With RPBE on rescaled rev-vdW-DF2 geometries, we obtain for the ZrSi2(021) slab with one S atom substituted at the Zr site 1.1 Å below its Si-terminated surface (axes c < a < b, S relaxes off the site) (remark: the same calculation in rev-vdW-DF2 missed its lab check on pure metals; metastable, as the impurity lies lower away from the site) a substitution energy ΔE_sub (S reservoir: H2S gas minus H2, Zr reservoir: solid Zr) of 2.78 eV and an E_seg (vs. equivalent site 4.6 Å deep, negative when this site is preferred) of -1.59 eV. Calculations on MoH2Cp2 adsorbed on Mo(110) precovered with 11.4 O per nm² (1.75 nm² cell) with optB88-vdW//rev-vdW-DF2 (remark: the same calculation in rev-vdW-DF2 missed its lab check on clean surfaces; an adsorbate's ring lies on the surface, and has nearly left its metal; the layer has a lower arrangement that the search missed) yield a ΔE_ads (negative for stable adsorption) of -2.22 eV. Calculations on the F(O)-v(O) associate in zircon-type ZrSiO4 (charge 0, spin 1/2, about Cs symmetry, nucleus: Zr with 7 O at 2.08 to 2.29 Å and 1 F at 2.09 Å, 4.37 Å from the atom with the most spin) with DFT-HSE06 (remark: not checked against measurements; this charge is never the stable one) yield an e²qQ/h (⁹¹Zr) of -20.4 MHz and a quadrupole asymmetry parameter of 0.12. Calculations on Rh on W's site in amorphous W39Si23N38 (mean over sites) with DFT-r2SCAN (remark: not checked against measurements; a learned potential made the glass; only 1 site gave a value; sites were chosen for an easy hop of the host's atom) yield an attractive interaction energy with a neighbouring W vacancy (negative if repulsive) of 0.56 eV and an Ea(vacancy hop) − Ea(W self-hop), from barrier difference minus vacancy binding of -0.11 eV. With DD-r2SCAN, we obtain for Pt diffusing interstitially in CuAu-I ordered InGaAs2 (space group P-4m2) (an ordered alloy, path: the lowest for long-range travel, charge 0) (remark: not checked against measurements) an activation barrier for hopping of 0.70 eV. Calculations on the Al(Ga)-Fe(Ga) associate in beta-Ga2O3 (space group C2/m) (charge 0, spin 5/2, on the Ga site with 6 O at a mean 2.00 Å and the Ga site with 6 O at a mean 2.00 Å, about C1 symmetry, nucleus: Ga with 4 O at 1.83 to 1.86 Å, 3.3 Å from the atom with the most spin) with r2SCAN on HSE06 geometries yield a ⁶⁹Ga quadrupolar coupling constant CQ of 14.3 MHz and an atomic spin population (Voronoi partitioning) of 0.007 electrons. Calculations on a C atom (in C2H6AlO; bonded to 3 H and O) of the adsorbed product of the step O-AlMe2* + N2O → O-AlMe(OMe)* + N2 (earlier: AlMe3 monomer binds at O-H and loses Me as CH4) on silanol-terminated SiO2 (α-cristobalite, (101) face) with 4.9 single ≡Si–OH sites per nm² (coverage 0.61 per nm²) with r2SCAN on r2SCAN+rVV10 geometries (remark: the product may have lower forms) yield an initial-state Bader charge of C (no core hole) of 0.62 e, a Bader charge of C with the core hole (hole charge included) of -0.54 e and a number of electrons gained by the adsorbate on core-hole formation from Bader analysis, which overestimates the charge transfer of 0.08. With RPBE//r2SCAN+rVV10, we obtain for the etch reaction LaCl3(s) + Hdmae(g) → LaCl2(dmae)(g) + HCl(g) (dmae = 2-dimethylaminoethoxide) of bulk solid phase of LaCl3 (space group P63/m) (remark: only r2SCAN+rVV10 has a lab check's verdict) an overall reaction energy per atom removed of 1.50 eV. With rev-vdW-DF2, we obtain for an ordered monolayer of the alkyne C8H6 (R-C≡CH → RCC* + ½ H2, R = phenyl) on clean Rh(111) (4.6 molecules per nm², 2 per cell) (remark: this kind of calculation missed its lab check) a monolayer height, measured from the uncoated surface's highest atom to the molecules' highest atom with H omitted of 5.8 Å. Calculations on BCl3 adsorbed on a bare amorphous HfO2 slab (coverage 0.84 per nm², intact) with RPBE-D3//r2SCAN+rVV10 (remark: not checked against measurements; one small patch, and a learned potential made the glass; at best metastable, as a reacted form is lower in r2SCAN+rVV10) yield a binding energy to the surface (negative if bound) of -1.64 eV. With r2SCAN+rVV10, we obtain for the reaction Si2H6(g) → SiH3* + SiH3* (dissociative adsorption; SiH3 goes to the N atom and SiH3 to the Al atom) at two bonded surface atoms (bare Al and bare N) on clean AlN(10-10) surface (1.23 nm² cell) (remark: other bonds change too) a TS bond length of the new Si-N bond of 1.74 Å, a TS bond length of the new Si-Al bond of 2.56 Å, a Si-Si distance at the transition state (a bond that the reaction breaks) of 2.67 Å and a lower bound on the imaginary frequency of the transition state of 281 cm-1. With rev-vdW-DF2, we obtain for the reaction Al(iPr-amd)(CH3)* → Al(CH3)* + iPr-amd* on Al/Cu-terminated η2-CuAl(001) (axes b < c < a) (iPr-amd: N,N'-diisopropylacetamidinate) (remark: this method puts whole depositions too far uphill) a reaction energy at infinite separation of the adsorbed species of 0.35 eV. With DFT-PBEsol, we obtain for HfO2 (polar orthorhombic, No. 29) doped with Ga and V on 9.38% and 9.38% of the cation sites respectively (stress-free, one quasi-random Hf26Ga3V3O64 cell, single domain, axis 1 the long one and 3 along the polarization as counted from fluorite) (remark: not checked against measurements; uncertain, as one strain is very soft; functionals disagree widely) a piezoelectric charge coefficient (d33) of -1.0 pm/V. Calculations on the band of the symmetric Ti-O stretch of O bonded to three Ti (the higher in wavenumber of 2 such; one mode per cell) on TiN(111), with a full layer of O in the places of the next N (0.9 nm² cell) with DFT-PBEsol (remark: such values missed their lab check in r2SCAN+rVV10; an idealized termination) yield an ω_harm of 596 cm-1. Calculations on Li migration by the interstitial mechanism in TaN (space group P-62m) with DFT-r2SCAN yield a net atomic charge of Li from Bader analysis, lowest-energy state of 0.76 e, a magnetic moment of the lithium atom in the minimum-energy configuration of 0 Bohr magnetons, a relaxation volume in the lowest-energy state of 7.1 Å^3, a shortest Li-N distance in the lowest-energy state of 1.63 Å and a shortest Li-Ta distance in the lowest-energy state of 1.96 Å. With ωB97X-D3(BJ), we obtain for the gas-phase protolysis Rh(CH2CHCHCH2)Cp + CH3OH → Rh(CH2CHCHCH2)(CH3O) + CpH a singlet TS entropy relative to isolated reactants (T = 298 K, p = 1 bar) of -161.9 J/(mol K) and a ZPE(TS) − ΣZPE(isolated reactants) for the singlet path of -10.5 kJ mol⁻¹.